* α-cristobalite SiO₂(101) with 4.9 single Si-OH groups per nm², reaction Ga-O-H* + Hf(NMe2)4 → Ga-O-Hf(NMe2)3* + HNMe2 (next cycle's ligand exchange; following O-H* + GaMe3 → O-GaMe2* + CH4 and then O-GaMe2* + H2O → O-GaMe(OH)* + CH4 and then O-GaMe(OH)* + H2O → O-Ga(OH)2* + CH4; the grafted Ga is bonded to one O and one OH of the surface), 1.63 nm² cell: r2SCAN+rVV10 (remark: this method missed its lab check on barriers; a barrierless path may exist; a lower path may exist; other bonds change too) activation energy from the start of the reaction path 0.44 eV, apparent activation energy (TS relative to the separated reactants) -1.65 eV, reverse barrier from the adsorbed products 1.38 eV, max(Ej − Ei) over all states i and later states j of the reaction path, including the desorbed state 1.70 eV
* H-covered Si(001)-2×1 with unrebonded SB steps, reaction Si3H8(g) + H* → SiH3* + Si2H6(g) (exchange with a surface group; the molecule's Si atom gives one of its own H atoms to the leaving group, and takes the surface's) at a surface Si atom at a step's edge, 4.73 nm² cell: rev-vdW-DF2//r2SCAN+rVV10 (remark: not checked against measurements) Ea (relative to the adsorbed state) 1.53 eV, apparent activation energy (TS relative to the separated reactants) 1.16 eV, reverse barrier from the adsorbed products 1.53 eV, max(Ej − Ei) over all states i and later states j of the reaction path, including the desorbed state 1.54 eV